r2SCAN on HSE06 geometries gives Zn on Al's site next to interstitial H in α-Al2O3 (R-3c) (charge -1, spin 1/2, about C3 symmetry, nucleus: Al with 6 O at 1.86 to 1.98 Å, 2.79 Å from the atom with the most spin, mean of 6 alike) (remark: this charge is never the stable one; the isotropic part lacks core polarization) an isotropic hyperfine parameter a for ²⁷Al of -3.10 MHz and an axial part b of the aluminum-27 hyperfine interaction (A∥ = A_iso + 2b) of 0.64 MHz.

DD-PBE0 on HSE06 geometries gives a vanadium-on-aluminum substitution in w-AlN (charge 0, spin 1, about C3v symmetry, nucleus: Al with 4 N at 1.88 to 1.90 Å, 3.12 Å from the atom with the most spin, mean of 3 alike) (remark: the isotropic part lacks core polarization) an isotropic hyperfine parameter a for ²⁷Al of 4.16 MHz and an axial part b of the aluminum-27 hyperfine interaction (A∥ = A_iso + 2b) of 0.61 MHz.